DFT results

We ran LAK on r2SCAN geometries on an In atom (bonded to 6 O at 2.09 to 2.28 Å) in amorphous InGaZnO4 (cooled at 3 K/ps) (defect-free, quenched sample 7) (remark: such values missed their lab check, which had only other elements; a learned potential made the glass) and found that its quadrupole coupling C_Q of ¹¹⁵In is -168 MHz. We ran r2SCAN+rVV10 on the reaction O-H* + Hf(OMe)4 → O-Hf(OMe)3* + MeOH (first ligand exchange) on α-Al2O3(0001), hydroxylated, 15.3 bridging OH groups/nm² (1.37 nm² surface cell) and found that its length of the new Hf-O bond in the product is 2.05 Å. We ran DFT (r2SCAN) on Si at the Σ3 (112)[1-10] symmetric tilt grain boundary in fcc Rh (one solute atom per 0.71 nm²) (remark: only its sign was checked against measurements) and found that its Rice-Wang change in the work of separation per solute atom (negative if embrittling) (solute at its most stable site on either fracture surface) is -0.44 eV and its change in the work of separation per area (solute at its most stable site on either fracture surface) is -0.10 J/m². When Cl on O's site in amorphous In-Ga-Zn oxide (In:Ga:Zn = 1:3:6) (at an O site originally bonded to Zn at 1.93 Å, Zn at 1.98 Å, Zn at 2.00 Å, Zn at 2.11 Å) is calculated with DFT (r2SCAN) (remark: a learned potential made the glass; not checked against measurements; one site in one model; in a larger cell the conduction band may take its electrons), the transition level below conduction band (+1/-1) is -1.14 eV. When *CH3OH → *CH2OH + *H on Mo(110) predosed with fluorine to 7.1 atoms nm⁻² (surface cell area 1.12 nm²) is calculated with harmonic transition-state theory on optB88-vdW//rev-vdW-DF2 (remark: the same calculation in rev-vdW-DF2 missed its lab check on clean surfaces' barriers; the barrier may be too high, as the path starts above the reactants' lowest state; the layer rearranges into a higher form than its reference, and a lower one may exist; any barrier to entering the layer is left out), the log10 of the reaction probability per collision from the gas (300 °C, if the layer doesn't block it) is -5.3. When substitutional N at the O site in a-InGaZnO with In:Ga:Zn = 1:2:1 (O site originally coordinated by Ga (1.84 Å), Zn (1.92 Å) and In (2.10 Å), EF at the CBM, referenced to ½N2 and ½O2) is calculated with HISS (remark: a learned potential made the glass; not checked against measurements, and a related check on crystals missed; a single hole may be bound too weakly; one site in one model), the formation energy (charge 0) is 4.50 eV. When an isolated neutral Fe–Fe atom pair (lowest-energy state found, zero impact parameter, as a function of c.m. collision energy) is calculated with scalar-relativistic ωB97M-V (remark: not checked against measurements), the distance of closest approach (at 1000 eV) is 0.515 Å and the distance of closest approach (at 3000 eV) is 0.3598 Å. When the gas-phase dissociative ionization e⁻ + CoCp(CO)(N2) → CoCp(N2) + CO⁺ + 2 e⁻ is calculated with PBE0-D3(BJ)//ωB97X-D3(BJ) (remark: not checked against measurements; a ground state's spin is unsure), the thermochemical threshold energy at 0 K is 15.15 eV.